| Formula | Symmetry | System | Functional | Remark | Result |
|---|---|---|---|---|---|
| tetragonal Pt4Y2GeSi3 | P-4m2, #115 | neutral Y_{Pt} (site 1 of 3), 30-atom supercell | DFT (r2SCAN) | - | avg. 1NN radial relaxation around the defect (+ outward, − inward) 0.268 angstrom; maximum atomic displacement in the host lattice 0.272 angstrom |
| cubic AlCoRuTa | F-43m, #216 | Ir_{Co}, site fraction 1/8 | mBEEF | - | energy of substitution -0.8 eV |
| D022 Al3Nb | - | Au_{Nb}, site fraction 1/9 | DFT (LDA) | - | density of electronic states g(E) within roughly 0.4 eV on either side of the Fermi level 0.223 states/eV per atom |
| rhombohedral Ni4BaO8 | R-3m, #166 | Bi_{Ni} (site 1 of 2), 25% Bi-doped | PBEsol+DMFT | - | max. long-lived d moment (PM state) 1.000 μ_B; largest instantaneous d-shell magnetic moment 1.366 μ_B |
| CsRbHCl | R3m | (11-20) surface, 4.5 Å film | DFT (r2SCAN) | - | ionization potential (IP) 3.8 eV |
| rhombohedral Rh3InNa4Se8 | R-3m, #166 | - | hybrid DFT (HSE06) | - | calculated bandgap energy 1.4 eV |
| BaIrP | Cmce | (001) surface, 7.7 Å film | hybrid DFT (HSE06) | - | CBM depth below vacuum 3.7 eV |
| tetragonal Cu4Ag | P4/nmm, #129 | (001) surface, 17.1-Å-thick slab | hybrid DFT (HSE06) | - | calculated bandgap energy 0.0 eV |
| tetragonal NiCo2Ir12 | I4/m, #87 | - | DFT (r2SCAN) | - | net magnetic moment μ 0.4 μB/atom |
| orthorhombic Al6CuRh5 | Immm, #71 | (001) surface, 6.4-Å-thick slab | DFT (PBEsol) | doubtful | density of electronic states g(E) within roughly 0.2 eV on either side of the Fermi level 0.331 states/eV per atom |
| tetragonal Au4Pt5 | I4/mmm, #139 | - | DFT (LDA) | - | density of electronic states g(E) within roughly 0.2 eV on either side of the Fermi level 0.789 states/eV per atom |
| orthorhombic Al4GaSe7 | Pmn2_1, #31 | neutral Al_{Se} (site 1 of 4), 24-atom supercell | DFT (PBEsol) | - | density of electronic states g(E) within roughly 0.4 eV on either side of the Fermi level 0.182 states/eV per atom |